{"formula": "monoclinic Nb2MoSe6", "sg": "C2/m, monoclinic", "case": "2D sheet, 2-layer-thick film", "xc": "DFT (LDA)", "electronic density of states near the Fermi level (within about 0.2 eV) [states/eV per atom]": 0.302}
{"formula": "monoclinic NiTi", "case": "(100) slab, 8.4 Å thick", "xc": "DFT-r2SCAN", "electronic density of states near the Fermi level (within about 0.2 eV) [states/eV per atom]": 0.800}
{"formula": "RbCuF3", "sg": "I4/mcm", "case": "(100) surface, 8.8 Å film", "xc": "DFT-HSE06", "electronic density of states near the Fermi level (within about 0.2 eV) [states/eV per atom]": 0.164}
{"formula": "tetragonal Ti4N5", "sg": "I4/m, tetragonal", "case": "(100) slab, 13.2 Å thick", "xc": "BEEF-vdW", "electronic density of states near the Fermi level (within about 0.2 eV) [states/eV per atom]": 0.226}
{"formula": "orthorhombic Sc3CAs", "sg": "Cmcm, orthorhombic", "xc": "DFT-PBEsol", "electronic density of states near the Fermi level (within about 0.2 eV) [states/eV per atom]": 0.847, "modulus of rigidity (Hill average) [GPa]": 70.55, "isotropic Young's modulus in the Voigt–Reuss–Hill (VRH) scheme [GPa]": 174.1, "Poisson's ratio from the Hill-averaged bulk and shear moduli": 0.234, "polycrystalline longitudinal sound velocity [km s⁻¹]": 6.796, "polycrystalline transverse sound velocity [km s⁻¹]": 4.008}
{"formula": "NiAu2Zn", "case": "(110) film, about 8 Å thick, with Ag for the outermost Au", "xc": "rev-vdW-DF2", "electronic density of states near the Fermi level (within about 0.2 eV) [states/eV per atom]": 0.495}
{"formula": "Hf2Ge", "sg": "I4/mcm", "xc": "DFT-r2SCAN", "electronic density of states near the Fermi level (within about 0.2 eV) [states/eV per atom]": 0.367}
{"formula": "tetragonal IrNiSn4", "sg": "P4/mmm, tetragonal", "case": "(101) slab, 14.5 Å thick", "xc": "vdW-DF-C09", "electronic density of states near the Fermi level (within about 0.2 eV) [states/eV per atom]": 0.341}
{"formula": "tetragonal LaAuCuGa2", "sg": "P4/nmm, tetragonal", "xc": "DFT-PBEsol", "electronic density of states near the Fermi level (within about 0.2 eV) [states/eV per atom]": 0.589}
{"formula": "tetragonal NbNi4Al5", "sg": "P4/mmm, tetragonal", "case": "(101) slab, 8.4 Å thick", "xc": "DFT-r2SCAN", "electronic density of states near the Fermi level (within about 0.2 eV) [states/eV per atom]": 0.556}
{"formula": "orthorhombic Y2InN", "sg": "Cmcm, orthorhombic", "case": "(001) slab, 9.6 Å thick", "xc": "r2SCAN+D3(BJ)", "electronic density of states near the Fermi level (within about 0.2 eV) [states/eV per atom]": 0.541}
{"formula": "cubic AuAgSb", "sg": "F-43m, cubic", "case": "(110) slab, 9.1 Å thick", "xc": "DFT-HSE06", "remark": "doubtful", "electronic density of states near the Fermi level (within about 0.2 eV) [states/eV per atom]": 0.310}
{"formula": "hexagonal Zr2TiNbN4", "sg": "P-6m2, hexagonal", "xc": "DFT-r2SCAN", "electronic density of states near the Fermi level (within about 0.2 eV) [states/eV per atom]": 0.406}
{"formula": "tetragonal ScMnSi", "sg": "P4/nmm, tetragonal", "case": "(100) slab, 9.4 Å thick", "xc": "DFT-PBEsol", "electronic density of states near the Fermi level (within about 0.2 eV) [states/eV per atom]": 0.936, "spin polarization near the Fermi level [%]": -17.51, "highest spin moment of any atom [μB]": 2.537}
{"formula": "tetragonal SrRuAgP", "sg": "P4/nmm, tetragonal", "case": "(100) slab, 4.0 Å thick", "xc": "DFT (LDA)", "electronic density of states near the Fermi level (within about 0.2 eV) [states/eV per atom]": 0.558}
{"formula": "rhombohedral MgCu5", "sg": "R32, rhombohedral", "xc": "DFT-PBEsol", "electronic density of states near the Fermi level (within about 0.2 eV) [states/eV per atom]": 0.301}